Simulation summary

HSE06@PBE predicts that a two-dimensional crystal of PtSnSe2S2 (isotropic in-plane strain of +3%) has an ionization potential of 6.2 eV.